DFT results

Compound, System, Functional, Remark, Density of states at the Fermi level in cation plane 1 [per eV per cation], Density of states at the Fermi level in cation plane 2 [per eV per cation], Density of states at the Fermi level in cation plane 3 [per eV per cation], Density of states at the Fermi level in cation plane 4 [per eV per cation], Density of states at the Fermi level in cation plane 5 [per eV per cation], Density of states at the Fermi level in cation plane 6 [per eV per cation]
wurtzite-structured Al₀.₆₇Sc₀.₃₃N(0001) thin film with hafnium (0001) top and bottom electrodes shorted together, "8 cation planes thick, ordered alloy with zigzag chains of the rarer cation, hcp Hf strained to fit the film, single domain, planes counted from the interface that the polarization points away from", r²SCAN+rVV10, not checked against measurements; an interface reacted, 0.21, 0.063, 0.012, 0.0023, 0.00085, 0.0050
wurtzite-structured GaN(0001) thin film with hafnium (0001) top and bottom electrodes shorted together, "8 cation planes thick, hcp Hf strained to fit the film, single domain, planes counted from the interface that the polarization points away from", r²SCAN+rVV10, not checked against measurements; an interface reacted, 0.14, 0.011, 0.0014, 0.00041, 0.0019, 0.015
orthorhombic (Pca2_1) HfO₂(001) ferroelectric capacitor with N-terminated MoN(0001) electrodes at zero bias, "8 cation planes thick, NiAs-type MoN strained to fit the film, abrupt single-domain model, polarization counted from cubic fluorite, polarity named as it started, planes counted from the interface that the polarization points away from", r²SCAN+rVV10, "not checked against measurements; the electrode is strained by up to 5.7%; the film didn't stay uniform, so its phase and any polarization are only the starting ones; an electrode reconstructed", 0.013, 0.00054, 6.4e-05, 5.4e-06, 1.1e-05, 0.00013
wurtzite AlN(0001) capacitor with short-circuited Nb(110) electrodes, "8 cation planes thick, bcc Nb strained to fit the film, abrupt single-domain model, planes counted from the interface that the polarization points away from", r²SCAN+rVV10, not checked against measurements, 0.012, 0.00079, 9e-05, 1.6e-05, 6.5e-05, 0.00049
T-phase (P4mm) PbZr₀.₅Ti₀.₅O₃ (001) layer between two grounded Cu (001) contacts, "17 cation planes thick, ending in PbO, ordered alloy, fcc Cu strained to fit the film, single domain, planes counted from the interface that the polarization points away from", r²SCAN+rVV10, not checked against measurements; an interface reacted, 0.061, 0.022, 0.0020, 0.00052, 9.2e-05, 1.8e-05
wurtzite Al₀.₆₇Sc₀.₃₃N(0001) capacitor with short-circuited Pt(111) electrodes, "8 cation planes thick, ordered alloy with zigzag chains of the rarer cation, fcc Pt strained to fit the film, abrupt single-domain model, with 1/3 N removed for each outermost cation at its top interface, polarized toward the top interface, planes counted from the interface that the polarization points away from", r²SCAN+rVV10, not checked against measurements, 0.022, 0.0051, 0.00052, 0.00014, 0.00012, 0.00048
a shorted capacitor of polar (Pca21) Hf0.5Zr0.5O2 (111) between Ru(0001) electrodes, "6 cation planes thick, ordered alloy, hcp Ru strained to fit the film, abrupt single-domain model, polarization counted from cubic fluorite, with Nb in place of all the outermost cations and 1/2 O added for each outermost cation at its top interface, polarized toward the top interface, planes counted from the interface that the polarization points away from", r²SCAN+rVV10, not checked against measurements; the film became distorted at an interface, 0.082, 0.0047, 0.00023, 0.00036, 0.0072, 0.18
shorted MFM stack of RhAl(110)/o-ZrO₂(001) (Pca21)/RhAl(110), "8-cation-plane slab, RhAl of CsCl type strained in plane to fit the ferroelectric, abrupt interfaces, no domain walls, P taken relative to the cubic CaF2-type phase, planes counted from the interface where P points into the film", r²SCAN+rVV10, not checked against measurements, 0.051, 0.0022, 0.00014, 1.3e-05, 2.8e-05, 0.00036